Calculated properties

- SiO2/Si(001) stack (structure 3), Si atom (bonded to 1 H at 1.46 Å and 3 O at 1.63 to 1.65 Å; bonded to the added H; 1.9 Å into the amorphous SiO2 from the interface) at a regular Si-Si bond with added H (charge -1; 0.5 Å into the Si from the interface) in a stack: r2SCAN ΔSCF on HSE06 geometries (remark: atoms' shifts narrowly missed their lab check; one small model of the interface; the passivant doesn't stay bonded at the defect; the named bond stays whole, and another breaks; the frozen core made Si's shifts 12% too large in test molecules) Si 2p CLS vs. the same atom with the defect absent -0.50 eV
- model 3 of the polar SiO2/4H-SiC interfaces, Si atom (bonded to 4 O at 1.61 to 1.63 Å; 5.3 Å into the amorphous SiO2 from the interface at the C face (000-1) of 4H-SiC) in a stack: HSE06 ΔSCF (remark: atoms' shifts narrowly missed their lab check; one small model of the interface; the frozen core made Si's shifts 12% too large in test molecules; includes this model's interface dipole) Si 2p binding energy shift relative to the average inside the 4H-SiC 2.93 eV
- silicon-I, Zn at a substitutional site, charge -2, atom: Si with 1 Zn at 2.34 Å and 3 Si at 2.34 Å, 2.3 Å from the defect: PBEsol ΔSCF on r2SCAN geometries (remark: such values missed their lab check; one k-point can split like atoms by about 0.3 eV; the frozen core may make Si's shifts 10 to 20% too large) Si 2p XPS chemical shift relative to the defect-free host -1.18 eV
- 4H-silicon carbide (P63mc, hexagonal), Ru substituting for Si, 4H polytype, charge 0, on the Si site with 4 C at 1.89 to 1.90 Å, atom: Si with 4 C at 1.88 to 1.89 Å, 3.1 Å from the defect: r2SCAN ΔSCF (remark: such values missed their lab check; the frozen core may make Si's shifts 10 to 20% too large) Si 2p BE shift referenced to the same crystallographic site in the pristine host -0.13 eV, ΔEB(Si 2p) relative to the perfect-crystal Si site average -0.11 eV, initial-state contribution to the Si 2p core-level shift relative to the same site in the perfect crystal -0.06 eV, core-hole screening component of the silicon 2p XPS chemical shift vs. the same crystallographic site in the defect-free crystal -0.07 eV